DFT results

Crystal	Symmetry	System	Functional	Remark	Result
MoPt3	Pmmm	(110) surface, 4.5 Å film	HSEsol	-	density of states within about 0.2 eV of the Fermi level 0.557 states/eV per atom
IrRh2Pt(110) slab	P4/mmm	3.8 Å thick film	r2SCAN+SOC	-	density of states within about 0.2 eV of the Fermi level 1.860 states/eV per atom
PrAu2In	Fm-3m	-	LDA+U	doubtful: the cells may be in different spin or electronic states, so their differences needn't come from the stated change	density of states within about 0.2 eV of the Fermi level 1.991 states/eV per atom; spin polarisation near the Fermi level 79.07 %; largest spin moment on one atom 2.022 μB
TiVCrMn(110) slab	P4mm	6.1 Å thick film	vdW-DF2	doubtful: the cells may be in different spin or electronic states, so their differences needn't come from the stated change	density of states within about 0.2 eV of the Fermi level 1.213 states/eV per atom
Rh4Pd	-	(001) film, about 14 Å thick ({110} on the underlying cubic axes), with Pt for the outermost Rh	DFT (PBEsol)	-	density of states within about 0.2 eV of the Fermi level 1.715 states/eV per atom
Ta2RuCoSi2	R-3m	-	DFT (r2SCAN)	-	density of states within about 0.2 eV of the Fermi level 0.804 states/eV per atom
ScTi3(001) slab	Cmcm	4.7 Å thick film	DFT (PBEsol)	-	density of states within about 0.2 eV of the Fermi level 1.554 states/eV per atom
V2MoAu	P4/nmm	-	BEEF-vdW	-	density of states within about 0.2 eV of the Fermi level 0.839 states/eV per atom
Pd2CuAl	I4/mmm	-	vdW-DF2	-	density of states within about 0.2 eV of the Fermi level 0.243 states/eV per atom; mean Fermi velocity 9.958 10⁵ m/s
TaCoAl2(110) slab	P4/mmm	12.0 Å thick film	hybrid DFT (HSE06)	-	density of states within about 0.2 eV of the Fermi level 0.287 states/eV per atom; spin polarisation near the Fermi level 5.55 %; largest spin moment on one atom 1.654 μB
AuSn4Sb2(100) slab	C2/m	17.8 Å thick film	DFT (r2SCAN)	doubtful	density of states within about 0.2 eV of the Fermi level 0.429 states/eV per atom
HfTiZnGa(100) slab	I-4m2	8.2 Å thick film	TM	-	density of states within about 0.2 eV of the Fermi level 1.074 states/eV per atom